Computed values

AlFe2Pd8 (space group C2/m), (0 0 1) surface, film thickness 17.4 Å; r2SCAN meta-GGA; work function 4.4 eV